DFT results

cobalt at the Σ7 (321)[-111] symmetric tilt grain boundary in fcc iridium, energetically preferred site, 0.83 nm² of boundary area per solute atom
functional: r²SCAN
shortest Co-Ir distance from the solute: 2.69 Å
Bader charge on the Co solute atom: 0.62 e
Hirshfeld magnetic moment of the Co solute: 2.00 μB
atomic volume of the Co solute (Voronoi): 14.1 Å³

HfZrO4 (space group Pc), Ga on Hf's site next to a vacancy of O, on the O site with 2 Hf + 1 Zr neighbours at a mean 2.11 Å, net spin 1 μB at charge 0 and 0 μB at charge -1
functional: HISS
remark: one charge is never the lowest (negative U); such values missed their lab check
vertical PL energy, conduction band electron captured by the defect at q = 0: 0.80 eV
vertical optical transition energy for electron ionization at q = -1: 4.36 eV

clean InAs(001)-β2(2×4), reaction Si2H6(g) → SiH3* + SiH3* (dissociative adsorption; SiH3 goes to the In atom and SiH3 to the As atom) at a threefold atom at the trench's edge and the dimer atom that it bears (bare In and bare As), 2.96 nm² cell
functional: r2SCAN+rVV10
remark: not checked against measurements; the path's product lies well above the lowest
energy of reaction, from isolated reactants to product: 0.10 eV

amorphous mixed oxide of indium, gallium and zinc in the atomic proportions 1:3:6, H atom (of a hydroxyl; nearest O at 1.001 and 1.66 Å; its O has Ga at 1.87 Å (which has 4 O), Zn at 2.00 Å (4 O)) at interstitial H (charge -1; as a hydroxyl; nearest metals Ga at 2.5 Å, Zn at 2.5 Å, In at 3.0 Å, In at 3.0 Å and Ga at 3.0 Å)
functional: HSE06 on r2SCAN geometries
remark: such values missed their lab check, which had only other elements; a learned potential made the glass; it may ionize in a larger cell; metals trap two of the electrons, and in HSE06 such forms are almost never as stable as charge +1
nuclear quadrupole coupling constant C_Q of ²H: 0.193 MHz
EFG asymmetry parameter η: 0.06